ordered ZrTe$_{0.5}$S$_{1.5}$ (C2/m), at 300 K / r²SCAN+rVV10 / cubic-to-harmonic force ratio in percent at classical thermal displacements: 17 / percent of heat-carrying phonon scattering due to four-phonon processes: 6 / Wigner coherence term as a percentage of total κ$_{L}$: 3
Li$_{2}$P$_{2}$S$_{6}$ (C2/m) / r2SCAN (remark: has imaginary modes; without LO-TO splitting) / maximum zone-center phonon frequency (no LO-TO splitting): 644 cm⁻¹
CsTiF$_{4}$ (P4/nmm) / r²SCAN+U / minimum Ti–F interatomic distance: 1.89 Å / minimum Cs–F interatomic distance: 3.00 Å
Ag3CuF6 (P21/c) / r²SCAN and HSE06 / ω$_{LO}$,max: 484 cm⁻¹
Na$_{2}$U$_{2}$SiO$_{8}$F$_{2}$ (I4$_{1}$/amd), electrons in the conduction band / r²SCAN+SOC (remark: The electrons are so heavy that they may hop rather than move in bands, which the calculation assumes) / Seebeck coefficient at room temperature and a carrier concentration of 1e+18 cm⁻³: -828 μV/K / Seebeck coefficient at room temperature and a carrier concentration of 1e+19 cm⁻³: -630 μV/K / Seebeck coefficient at room temperature and a carrier concentration of 1e+20 cm⁻³: -431 μV/K / Seebeck coefficient at room temperature and a carrier concentration of 1e+21 cm⁻³: -228 μV/K
Ag$_{2}$CrO$_{4}$ (Fd-3m) / r2SCAN / Ag RMS displacement per axis at 0 K: 0.049 Å / Cr RMS displacement per axis at 0 K: 0.044 Å / O RMS displacement per axis at 0 K: 0.069 Å
AuAsO$_{2}$ (C2) / r²SCAN+rVV10 / mean Au on-site force constant: 182 N/m / mean As on-site force constant: 535 N/m / mean O on-site force constant: 256 N/m
AgBiOF$_{2}$ (Cmcm) / r2SCAN / mean phonon frequency ⟨ω⟩ for Ag atoms: 87 cm⁻¹ / mean phonon frequency ⟨ω⟩ for Bi atoms: 106 cm⁻¹ / mean phonon frequency ⟨ω⟩ for O atoms: 383 cm⁻¹ / mean phonon frequency ⟨ω⟩ for F atoms: 219 cm⁻¹
YAuSe2 (Pmn21) / r²SCAN+rVV10 / Y RMS displacement per axis at 298 K: 0.118 Å / Au RMS displacement per axis at 298 K: 0.170 Å / Se RMS displacement per axis at 298 K: 0.114 Å
SrZnGe$_{2}$O$_{6}$ (C2/c) / r2SCAN (remark: has imaginary modes) / minimum phonon frequency (negative if imaginary): -18 cm⁻¹ / maximum phonon frequency: 887 cm⁻¹ / highest longitudinal-optic mode frequency at the Brillouin zone centre: 887 cm⁻¹
kesterite Cu2ZnGeS4, temperature: 600 K / r2SCAN / lattice thermal conductivity along the a axis: 3.7 W m-1 K-1 / lattice thermal conductivity along the b axis: 3.7 W m-1 K-1 / κ$_{L}$,c: 3.6 W m-1 K-1
LaSeCl (Pnma) / r²SCAN+rVV10 and r²SCAN / electron polaron coupling constant α: 1.82 / polaronic binding energy of a conduction electron: 49 meV / polaron mass for electrons: 0.90 m0 / Fröhlich polaron coupling constant for holes: 2.19 / E$_{bind}$ of the hole polaron: 60 meV / effective mass of the hole polaron: 1.3 m0
BaSn(BO$_{3}$)$_{2}$ (R-3), p-type carriers / r²SCAN+SOC (remark: The holes are so heavy that they may hop rather than move in bands, which the calculation assumes) / peak thermoelectric power factor per relaxation time at room temperature: 20 ×10¹⁰ W/(m K² s) / peak thermoelectric power factor per relaxation time at 600 K: 19 ×10¹⁰ W/(m K² s) / peak thermoelectric power factor per relaxation time at 900 K: 18 ×10¹⁰ W/(m K² s)
GeS (Imm2) / r²SCAN and r²SCAN+rVV10 (remark: signs depend on the cell's orientation) / electronic contribution to the Pockels coefficient r$_{23}$: 0.88 pm/V / electronic contribution to the Pockels coefficient r$_{33}$: -2.62 pm/V / electronic contribution to the Pockels coefficient r$_{51}$: -0.30 pm/V / electronic contribution to the Pockels coefficient r$_{13}$: -0.30 pm/V / electronic contribution to the Pockels coefficient r$_{42}$: 0.67 pm/V
SnF$_{4}$ (I4$_{1}$/a) / r2SCAN / lattice vibrational free energy at 50 K: 59 meV atom⁻¹ / lattice vibrational free energy at 100 K: 57 meV atom⁻¹ / lattice vibrational free energy at 200 K: 48 meV atom⁻¹ / lattice vibrational free energy at 298 K: 30 meV atom⁻¹ / lattice vibrational free energy at 600 K: -61 meV atom⁻¹ / lattice vibrational free energy at 1000 K: -239 meV atom⁻¹
Ca$_{5}$Ga$_{2}$N$_{4}$ (Cmce) / r2SCAN / square root of the a-axis mean-square displacement of Ca at 298 K: 0.092 Å / root mean square displacement (RMSD) of Ca along the crystallographic b axis at 298 K: 0.088 Å / √⟨u_c²⟩ of Ca at 298 K: 0.087 Å / square root of the a-axis mean-square displacement of Ga at 298 K: 0.106 Å / root mean square displacement (RMSD) of Ga along the crystallographic b axis at 298 K: 0.072 Å / √⟨u_c²⟩ of Ga at 298 K: 0.075 Å